## La2In3Bi3 (Pmmm)
r2SCAN+rVV10 results
electrons per atom (filled shells, In 5p): 1.7
electrons per atom (filled shells, Bi 6s): 1.7
band centre from the Fermi level (filled shells, Bi 6s): -11.03 eV
electrons per atom (filled shells, Bi 6p): 3.1
band centre from the Fermi level (filled shells, Bi 6p): -2.78 eV

## rhombohedral barium nickel silicide (BaNiSi2) (R-3m)
r²SCAN results
absorption of a small sphere in water (400 to 700 nm): 15 μm²/μm³
absorption of a small sphere in water (700 to 1350 nm): 11 μm²/μm³

## monoclinic C2H4K2N8O2 (P2_1/c)
r2SCAN+rVV10 results
bulk modulus: 29 GPa

## tetragonal Ba3GeO5 (P4/ncc)
r²SCAN results
hole mass (in the ab plane): 1.0 m_e

## triclinic barium chromium sulfide (BaCr10S16) (P-1)
r²SCAN results
electron mass (at 20° from [11−1]): 2.1 m_e
electron mass (at 12° from [1−11]): 2.5 m_e
electron mass (at 16° from [011]): 3.1 m_e

## tetragonal magnesium cobalt silicide (MgCo4Si6) (I-42m)
r²SCAN results
volume: 13.1 Å³/atom

## cubic strontium palladium phosphide (SrPdP) (P2_13)
r²SCAN results
mean Bader charge (Sr): 1.40 e
mean Bader charge (Pd): -0.56 e
mean Bader charge (P): -0.83 e

## monoclinic intermetallic Pd4Pt2Au3 (C2/m)
r²SCAN results
states at the Fermi level: 0.99 per eV per atom

## tetragonal O2SSrZr (P4mm)
r²SCAN results
electron density of states mass: 2.2 m_e
effective density of conduction states at 300 K: 8e+19 per cm³
distance to the next conduction band: 0.83 eV
hole mass: 1.3 m_e
hole density of states mass: 3.1 m_e
effective density of valence states at 300 K: 1.4e+20 per cm³

## monoclinic intermetallic Sc2Co2Sn (C2/c)
r²SCAN results
computed band gap with spin-orbit coupling: 0.00 eV

## monoclinic C9H16O5S (P2_1)
r2SCAN+rVV10 results
elastic constant (C44): 12.7 GPa
elastic constant (C55): 5.4 GPa
elastic constant (C66): 8.5 GPa
elastic constant (C15): 1.6 GPa
elastic constant (C25): -0.8 GPa
elastic constant (C35): 1.0 GPa

## Sc3Zr2Cu3 (Immm)
r²SCAN results
reflectance (450 nm): 44 %
reflectance (550 nm): 54 %
reflectance (633 nm): 55 %
reflectance (650 nm): 55 %

## hexagonal yttrium rhodium tin silicide (Y3Rh9Sn3Si2) (P-62m)
r²SCAN results
reflectance (450 nm): 48 %
reflectance (550 nm): 54 %
reflectance (633 nm): 54 %
reflectance (650 nm): 54 %

## trigonal intermetallic NiPd7Pt4 (P-3m1)
r²SCAN results
nearest neighbours (Ni–Pd): 2.57 Å
nearest neighbours (Pd–Pd): 2.75 Å
nearest neighbours (Pt–Pt): 2.75 Å

## orthorhombic intermetallic VW2Mo (Immm)
r²SCAN results
formation energy: -0.10 eV/atom

## hexagonal intermetallic CaNi2Cu3 (P6/mmm)
r²SCAN results
volume: 14.0 Å³/atom